First-principles data

| Formula | Space group | System | Functional | Remark | Result |
|---|---|---|---|---|---|
| Hf2TaSe6 | - | two-dimensional (2D) nanosheet | r2SCAN | doubtful | density of states within about 0.4 eV of the Fermi level 0.372 states/eV per atom |
| orthorhombic PbSn2HgTe4 | Pmmm | - | OFR2 | - | density of states within about 0.4 eV of the Fermi level 0.291 states/eV per atom |
| rhombohedral Zr2V3Ir | R-3m | - | r2SCAN | - | density of states within about 0.4 eV of the Fermi level 0.775 states/eV per atom; shear modulus (Hill average) 75.25 GPa; Young's modulus (Hill average) 199.1 GPa; elastic constant C11 270.6 GPa; elastic constant C12 127.3 GPa; elastic constant C13 147.8 GPa |
| tetragonal Pd5AuAs | P4/mmm | neutral Au vacancy defect (Vac_Au), supercell of 28 atoms | PBEsol | - | density of states within about 0.4 eV of the Fermi level 0.649 states/eV per atom |
| orthorhombic PtNi14Cu | Amm2 | - | PBEsol | - | density of states within about 0.4 eV of the Fermi level 1.525 states/eV per atom; spin polarisation near the Fermi level -61.27 %; largest spin moment on one atom 0.690 μB |
| hexagonal dihafnium sulfide | P63/mmc | vanadium substituting for Hf, 1 out of 16 | HSE06 | - | density of states within about 0.4 eV of the Fermi level 0.247 states/eV per atom; spin polarisation near the Fermi level 4.03 %; net spin moment of the cell 2.609 μB; largest spin moment on one atom 2.330 μB |
| ZrPtSe2Te2 | P-3m1 | V substituting for Pt, 1 in 4 | r2SCAN | - | density of states within about 0.4 eV of the Fermi level 0.288 states/eV per atom; spin polarisation near the Fermi level 13.36 %; net spin moment of the cell 1.135 μB; largest spin moment on one atom 1.629 μB |
| tetragonal CaCuO2 | P4/mmm | Sn substituting for Cu (Sn_Cu), 25% Sn doping | r2SCAN | - | density of states within about 0.4 eV of the Fermi level 0.212 states/eV per atom |
| tetragonal YIrSi3 | I4mm | As substituting for Si (As_Si) (5-fold site), 1 out of 15 | PBEsol | - | density of states within about 0.4 eV of the Fermi level 0.309 states/eV per atom |
| orthorhombic Co6Ni3Cu | Amm2 | - | vdW-DF-C09 | - | density of states within about 0.4 eV of the Fermi level 1.088 states/eV per atom; spin polarisation near the Fermi level -67.41 %; largest spin moment on one atom 1.607 μB |
| HfZr12Al3 | P4/mmm | neutral Zr vacancy (site 2 of 5), 32-atom cell | HSE06 | - | density of states within about 0.4 eV of the Fermi level 0.791 states/eV per atom |
| L12 TaIr3 | Pm-3m | W substituting for Ta, 1 in 8 | LDA | - | density of states within about 0.4 eV of the Fermi level 0.403 states/eV per atom |
| trigonal TiMo3S7Te | P3m1 | neutral antisite Mo on the S sublattice (Mo_S) (site 6 of 7), supercell of 36 atoms | rVV10 | - | density of states within about 0.4 eV of the Fermi level 0.376 states/eV per atom; spin polarisation near the Fermi level 33.77 %; net spin moment of the cell 3.882 μB; largest spin moment on one atom 1.646 μB |
| monoclinic Pd3Ag2Sb | P2/m | - | r2SCAN | - | density of states within about 0.4 eV of the Fermi level 0.365 states/eV per atom |
| Zr12NiSi11 | Imm2 | - | PBEsol | - | density of states within about 0.4 eV of the Fermi level 0.445 states/eV per atom |
| Ba4AgIn | P4/mmm | Cd substituting for Ag, 1 in 4 | HSE06 | - | density of states within about 0.4 eV of the Fermi level 0.888 states/eV per atom |
| PdAg | P-6m2 | - | r2SCAN | - | density of states within about 0.4 eV of the Fermi level 0.450 states/eV per atom |
| hexagonal BaIr2Ga9 | P6/mmm | neutral antisite Ba on the Ir sublattice (Ba_Ir), supercell of 24 atoms | MS-B86bl | - | density of states within about 0.4 eV of the Fermi level 0.387 states/eV per atom |
| hexagonal Co6BGe2 | P-62m | - | PBEsol+SOC | - | density of states within about 0.4 eV of the Fermi level 1.170 states/eV per atom; largest spin moment on one atom 0.992 μB; largest orbital moment on one atom, in size 0.044 μB |
| tetragonal Ru4CoAu4 | I4/mmm | - | r2SCAN | doubtful: the run may have ended in a false, metastable or unconverged electronic or spin state | density of states within about 0.4 eV of the Fermi level 1.259 states/eV per atom; spin polarisation near the Fermi level 7.38 %; largest spin moment on one atom 0.786 μB |
| hexagonal WMoRu3Co3 | P-6m2 | Fe substituting for Ru (Fe_Ru), 1 out of 9 | SG4 | - | density of states within about 0.4 eV of the Fermi level 0.985 states/eV per atom |
| damiaoite (PtIn2) | - | - | TPSS | - | density of states within about 0.4 eV of the Fermi level 0.414 states/eV per atom |
| cubic Ti3In | Pm-3m | - | rev-vdW-DF2 | - | density of states within about 0.4 eV of the Fermi level 1.329 states/eV per atom |
| rhombohedral Fe6IrGa | R-3m | - | mBEEF | - | density of states within about 0.4 eV of the Fermi level 0.564 states/eV per atom; spin polarisation near the Fermi level -27.26 %; largest spin moment on one atom 2.940 μB |